With r2SCAN+rVV10, we obtain for a freestanding (-111)-oriented monoclinic HfO2 (P21/c) thin film with a thickness of 6 cation layers (2×1 cell, bare, doped with 2 Al for Hf and 1 O vacancy per 87 Å² cell, dopants in the second cation layer) (remark: not checked against measurements) an average effective coordination number of Al of 5.8, an average nearest-neighbor bond length of Al of 1.945 Å, an average Bader charge of Al of 2.52 e, a nearest-neighbor Al–Al distance of 3.78 Å, a minimum Al–oxygen vacancy separation of 2.33 Å and an average bond vector change in regions remote from the dopants of 0.01 Å.